Sn2OH2 (space group C2/m) (biaxial ε_∥ = -1.5%, (010) plane) was studied in rev-vdW-DF2, where its strain-induced change in total energy equals 1.858 meV per atom and its mean in-plane stress (negative in compression) equals -0.961 GPa.

ordered Si1.5Ge1.5N4 (space group Pm) (biaxial ε_∥ = -1.5%, (001) plane) was studied in DFT-PBEsol, where its strain-induced change in total energy equals 6.544 meV per atom and its mean in-plane stress (negative in compression) equals -6.237 GPa.

BiAuNa4S4 (space group C2/m) (-3.6% strain along the [010] axis, no transverse cell relaxation) was studied in PET-MAD-S 1.6 (machine-learned potential), where its strain-induced change in total energy equals 8.311 meV per atom and its uniaxial stress (tension positive) equals -3.091 GPa.

TaVMoO8 (space group Cm) (-2.25% biaxial strain in the (010) plane, other dimensions held) was studied in MACE-MPA-0 (machine-learned potential), where its strain-induced change in total energy equals 13.59 meV per atom and its mean in-plane stress (negative in compression) equals -7.506 GPa.

SnTi2Pb3O9 (space group P4mm) ((001) plane strained biaxially by +1.5%, remaining dimensions unchanged) was studied in DFT-HSE06 (remark: doubtful: it includes the strain energy of another functional's geometry), where its strain-induced change in total energy equals 6.617 meV per atom.

MoWS2Se2 (space group P3m1) (biaxial ε_∥ = +1.2%, (0001) plane) was studied in LDA (VWN) (remark: doubtful: it includes the strain energy of another functional's geometry), where its strain-induced change in total energy equals 10.59 meV per atom.

NiCo2Pt (space group P3m1) (uniaxial [1-100] strain of -0.8%) was studied in EAM (force field), where its strain-induced change in total energy equals 0.335 meV per atom and its uniaxial stress (tension positive) equals -1.133 GPa.

SnSi4C5 (space group P3m1) (-0.75% biaxial strain in the (0001) plane) was studied in SevenNet-l3i5 (machine-learned potential), where its strain-induced change in total energy equals 1.978 meV per atom and its mean in-plane stress (negative in compression) equals -3.674 GPa.